| Compound | Space group | Functional | net magnetisation per magnetic atom with non-collinear spins allowed [μ_B] |
|---|---|---|---|
| rhombohedral iron molybdenum oxide (Fe<sub>3</sub>MoO<sub>6</sub>) | R3 | r²SCAN+U | 0.50 |
| KFeH4P4O14 | P-1 | r²SCAN+U+rVV10 | 0.00 |
| monoclinic Ca2IrO6Zn | P21/c | r2SCAN meta-GGA | 0.00 |
| Ti5ReO12 | P2/c | r²SCAN+U | 0.00 |
| InRuO4 | P21/c | r2SCAN meta-GGA | 0.00 |
| rhombohedral Na<sub>2</sub>O<sub>22</sub>TcTi<sub>7</sub>V<sub>2</sub> | R-3 | r²SCAN+U | 0.00 |
| cubic F<sub>12</sub>Li<sub>6</sub>Mn<sub>4</sub>Te | I-43m | r²SCAN+U | 0.00 |
| trigonal niobium vanadium oxide (Nb<sub>2</sub>V<sub>4</sub>O<sub>9</sub>) | P-3c1 | r2SCAN meta-GGA | 0.00 |
| Fe4O5 | Cmcm | r²SCAN+U | 0.00 |
| tetragonal indium iridium oxide (In<sub>2</sub>IrO<sub>6</sub>) | P4<sub>2</sub>/mnm | r2SCAN meta-GGA | 0.00 |
| triclinic CrNa<sub>3</sub>O<sub>12</sub>ReSrW<sub>2</sub> | P1 | r²SCAN+U | 0.00 |
| monoclinic calcium manganese osmium oxide (Ca<sub>2</sub>MnOsO<sub>6</sub>) | P2<sub>1</sub>/c | r²SCAN+U | 0.00 |